Simulation summary

| formula | symmetry | case | method | remark | result |
|---|---|---|---|---|---|
| Ir$_{2}$Ru$_{3}$Mn | No. 10 | - | PET-OMat-S (machine-learned potential) | - | formation energy -0.01 eV per atom |
| OsSbS | P21/c | - | r2SCAN | - | volume 18.7 Å³ per atom |
| Ba$_{2}$N | No. 166 | (10$\bar{1}$1) surface plane, 16.8 Å film | HSE06 | - | density of states within about 0.2 eV of the Fermi level 0.347 states/eV per atom |
| Ta$_{2}$PtTe$_{2}$Se$_{4}$ | No. 12 | - | r2SCAN+rVV10 | - | density of states within about 0.4 eV of the Fermi level 0.168 states/eV per atom; energy of mixing from PtTa2Se6 and PtTa2Te6 in the C2/m structure -7.829 meV/atom |
| Hf$_{4}$C$_{3}$O | No. 65 | C$_{i}^{0}$ defect, 32-atom cell | optB88-vdW | - | density of states within about 0.4 eV of the Fermi level 0.216 states/eV per atom |
| NiNaO$_{2}$ | No. 59 | (100) surface plane, 8.4 Å film | HSE06 | - | ionization energy 4.70 eV |
| PdUSb$_{2}$ | No. 129 | - | mTASK | - | density of states within about 0.4 eV of the Fermi level 0.726 states/eV per atom; largest spin moment on one atom 2.338 μB |
| BiRbF$_{6}$ | No. 148 | (11$\bar{2}$0) surface plane, 7.8 Å film | HSE06 | - | theoretical band gap 5.52 eV |
| Pd$_{2}$Sr$_{2}$Ba | No. 36 | (100) surface plane, 6.7 Å film | HSE06 | - | density of states within about 0.2 eV of the Fermi level 0.600 states/eV per atom |
| FeGe2 | P42/mnm | neutral C interstitial, 24-atom cell | EV93 | doubtful: the moment doesn't fit the electron count, so bands are partly filled on this k-mesh | reflectance at 589 nm 46.37 %; refractive index at 589 nm 4.723; extinction coefficient at 589 nm 1.574; refractive index at 193 nm 1.256; extinction coefficient at 193 nm 2.625 |
| NbTa$_{4}$Te$_{4}$ | No. 87 | - | PBEsol | - | bulk modulus 101 GPa |
| RhIr | No. 59 | (001) surface plane, 10.8 Å film | LDA | - | work function 4.68 eV |